DFT results

* KH₃O₂ (space group P2₁/c), neutral O monovacancy (6-fold site), relative to the pure elements, supercell of 24 atoms: LAK (remark: doubtful: it includes the strain energy of another functional's geometry) formation energy E_f 4.0 eV
* InGa2AlAs4 (space group I-4), neutral In interstitial, 40-atom cell, from the pure elements: WC (remark: doubtful: it includes the strain energy of another functional's geometry) formation energy E_f 3.9 eV
* Mg2Cd2Se3Te (space group R3m), neutral Te-on-Cd antisite (next to 1 Se and 3 Te), 32-atom cell, from the pure elements: DFT-r2SCAN formation energy E_f 2.6 eV
* TeAsI (space group C2/m), neutral As monovacancy, relative to the pure elements, supercell of 36 atoms: r2SCAN+D3(BJ)-ATM (remark: doubtful: it includes the strain energy of another functional's geometry) formation energy E_f 1.4 eV
* AgCuO2 (space group P63/mmc), neutral Ag vacancy, 32-atom cell, from the pure elements: r2SCAN+rVV10 (remark: doubtful: it includes the strain energy of another functional's geometry) formation energy E_f 1.7 eV
* Mn₃B₂ (space group P4/mbm), neutral B monovacancy, 40-atom host supercell, Mn-rich regime: DFT-PBEsol formation energy E_f 0.6 eV
* GaAl₅P₃As₃ (space group Pm), neutral P self-interstitial, relative to the pure elements, supercell of 24 atoms: TM (remark: doubtful: it includes the strain energy of another functional's geometry) formation energy E_f 3.1 eV
* InGa₅P₅As (space group Cm), neutral P on the Ga site (site 2 of 5), relative to the pure elements, supercell of 36 atoms: SevenNet-0 (machine-learned potential) formation energy E_f 0.7 eV
* TiTa2NbCo8 (space group Pmm2), neutral Co vacancy (site 3 of 4), 24-atom cell, from the pure elements: SevenNet-l3i5 (machine-learned potential) formation energy E_f 1.6 eV
* VCo₆Ge (space group P4/mmm), neutral vanadium monovacancy, relative to the pure elements, supercell of 32 atoms: PET-OMat-S (machine-learned potential) formation energy E_f 2.8 eV
* chalcopyrite CuGaTe₂, neutral Cu monovacancy, relative to the pure elements, supercell of 32 atoms: PBEsol+D3(BJ) (remark: doubtful: it includes the strain energy of another functional's geometry) formation energy E_f 0.0 eV
* HgZn₂S₂Se (space group P3m1), neutral Zn on the Hg site (next to 1 S and 3 Se), relative to the pure elements, supercell of 36 atoms: DFT (LDA) (remark: doubtful: it includes the strain energy of another functional's geometry) formation energy E_f -1.1 eV
* Zr₃TaN₂ (space group Cmcm), neutral interstitial O atom, relative to the pure elements, supercell of 24 atoms: DFT-r2SCAN formation energy E_f -4.5 eV
* CaMg₁₄Zr (space group P4/mmm), neutral Zr on the Mg site (site 4 of 5), relative to the pure elements, supercell of 32 atoms: DFT-r2SCAN formation energy E_f 0.2 eV
* Mg₂Zn₄S₅Se (space group Cm), neutral interstitial Cu atom, relative to the pure elements, supercell of 36 atoms: r2SCAN+D3(BJ)-ATM formation energy E_f 3.1 eV
* Ti2ZnAl (space group P4/mmm), neutral Al-on-Zn antisite, 32-atom cell, from the pure elements: r2SCAN+D3(BJ)-ATM formation energy E_f -0.4 eV
* cristobalite-type PNO (space group I2₁2₁2₁), neutral O self-interstitial, relative to the pure elements, supercell of 48 atoms: r2SCAN+rVV10 formation energy E_f 1.3 eV
* Ba₂Rh (space group P4₂/mnm), neutral interstitial O atom, 24-atom host supercell, Ba-rich regime: DFT-HSE06 (remark: doubtful: it includes the strain energy of another functional's geometry) formation energy E_f -4.3 eV
* TaCu₃Zn₂ (space group P4/mmm), neutral Zn monovacancy, relative to the pure elements, supercell of 24 atoms: DFT-r2SCAN (remark: doubtful) formation energy E_f 1.6 eV
* Ru₅CoAl₆ (space group P4/mmm), neutral Ru monovacancy (site 1 of 3), relative to the pure elements, supercell of 24 atoms: DFT-PBEsol formation energy E_f 1.4 eV
* ScRu2P2 (space group I4/mmm), neutral Ru vacancy, 25-atom cell, from the pure elements: DFT-r2SCAN formation energy E_f 1.6 eV
* Ba3MgLa3Se8 (space group R-3m), neutral Se vacancy (5-fold site), 30-atom cell, from the pure elements: DFT-HSE06 (remark: doubtful: it includes the strain energy of another functional's geometry) formation energy E_f 4.8 eV
* Sc₄InGeC₂ (space group P6̄m2), neutral Ge monovacancy, relative to the pure elements, supercell of 32 atoms: DFT-HSE06 (remark: doubtful: it includes the strain energy of another functional's geometry) formation energy E_f 1.5 eV
* Hf₄Ti₂CN₅ (space group P3m1), neutral Hf monovacancy (site 4 of 4), relative to the pure elements, supercell of 48 atoms: DFT-PBEsol formation energy E_f 5.7 eV